Simulation summary

TiCo2 [P63/mmc] by DFT-PBEsol -> heat of formation -0.35 eV atom⁻¹
Mn₃Co₂Ni [Cmmm] by PET-OMat-S (machine-learned potential) -> heat of formation -0.06 eV atom⁻¹
TaSbO₅ [Pmma] by DFT-PBE -> heat of formation -1.84 eV atom⁻¹
hexagonal yttrium orthoaluminate by DFT-PBE -> heat of formation -3.26 eV atom⁻¹ [experiment: YAlO3 (perovskite, Pnma): formation enthalpy -1813.4 kJ/mol (298 K)]
Y2Cr2Al2O9 [Pbam] by PBE+U -> heat of formation -3.20 eV atom⁻¹
Cs3ScBr6 [Fm-3m] by DFT-PBEsol -> heat of formation -1.90 eV atom⁻¹
TiMo₂B₆ [R3̄m] by DFT-PBEsol -> heat of formation -0.63 eV atom⁻¹
SnZnO₂ [P3m1] by DFT-PBE (remark: doubtful: it includes the strain energy of another functional's geometry) -> heat of formation -1.04 eV atom⁻¹
La₂CrFeO₆ [R3̄] by DFT-PBE (remark: doubtful: it includes the strain energy of another functional's geometry) -> heat of formation -2.36 eV atom⁻¹
HfZrCuP [P21/m] by PW91 -> heat of formation -0.81 eV atom⁻¹
Au₉Ag₂PdIn₃ [P3m1] by DFT-PBEsol (remark: doubtful: it includes the strain energy of another functional's geometry) -> heat of formation 0.01 eV atom⁻¹
Ta₂WMoSe₈ [Pmm2] by PBE+D3(BJ) -> heat of formation -0.70 eV atom⁻¹